Zr in place of one Si atom 0.4 Å below the Sc-terminated ScSi(010) surface, axes c < a < b by rev-vdW-DF2 (remark: not fully relaxed) -> height of Zr relative to the top atomic plane of the clean surface 0.34 Å, off-center displacement of Zr 0.74 Å, shortest Zr–Si distance 2.82 Å, shortest Zr–Sc distance 2.85 Å, atoms-in-molecules (AIM) charge of zirconium -0.16 e, largest host-lattice atomic displacement u_max 0.21 Å